trigonal HfNb$_{3}$Ga$_{2}$C$_{2}$ (P3m1) / r²SCAN / ρ 8.69 g cm⁻³ / energy relative to competing phases 10 meV per atom / cohesive energy per atom 6.49 eV/atom / DOS at the Fermi level 0.35 per eV per atom
tetragonal Sr$_{2}$CuScO$_{4}$ (P4/mmm) / r²SCAN / ρ 4.52 g cm⁻³ / cohesive energy per atom 5.63 eV/atom
orthorhombic Cs$_{2}$Pd$_{3}$S$_{4}$ (Fmmm) / r²SCAN / net magnetic moment μ 0.00 μB/atom
tetragonal Re$_{2}$TcSi$_{2}$ (I4/mmm) / linear response in r²SCAN / electron-phonon coupling strength 0.38
SrBiO2I (I4mm) / HSE / net magnetic moment μ 0.00 μB/atom
triclinic TlTaBr$_{5}$Cl$_{3}$ (P1) / r²SCAN+rVV10 (remark: without LO-TO splitting) / maximum zone-center phonon frequency (no LO-TO splitting) 365 cm^-1
tetragonal LuOI (P4/nmm) / r²SCAN / largest principal effective mass of holes 4.47 m₀ / splitting between the top two valence bands at the VBM 0.22 eV / minimum interband spacing to the next-higher band over near-edge electron states 0.00 eV / smallest energy separation to the next band among states near the valence band maximum 0.00 eV / average in-plane hole effective mass (r2SCAN) 0.47 m₀
Rh2Ru2NdB4 (P-4) / r²SCAN+rVV10 (remark: 4f levels left out) / theoretical energy gap 0.00 eV
rhombohedral CaGaCl$_{3}$ (R3c) / G0W0 with spin-orbit coupling / theoretical energy gap 6.52 eV
trigonal Pb$_{3}$Sb$_{2}$Se$_{5}$Br$_{2}$ (P$\bar{3}$m1) / HSE06+D3 / theoretical energy gap 0.84 eV
tetragonal Cs$_{2}$PdCl$_{4}$ (P4/mmm) / HSE / theoretical direct band gap 3.36 eV
orthorhombic V$_{3}$RhH (Ama2) / r²SCAN+rVV10 (remark: the magnetic order is undecided) / net magnetic moment μ 0.00 μB/atom